DFT results

We ran r2SCAN+rVV10 on a Hf atom (bonded to 4 N, and to 2 O of the surface) of intact adsorbed Hf(NMe2)4 on hydroxylated m-HfO2(001) slab with 7.6 bridge-bonded OH per nm² of surface (at a coverage of 0.95/nm²) (remark: at best metastable, as a reacted form is lower) and found that its distance from Hf to its nearest bonded N neighbour is 2.04 Å, its longest Hf–N bond length is 2.35 Å, its length of the shortest bond from hafnium to surface oxygen is 2.17 Å, its maximum Hf–O bond distance to the substrate is 2.38 Å and its height above the topmost non-hydrogen atom of the adsorbate-free surface is 1.7 Å.